First-principles data

compound, space group, method, average distance d_avg from Zn to the 14 nearest atoms [Å]
La6Al3Zn2Cd, Cmmm, r²SCAN, 3.532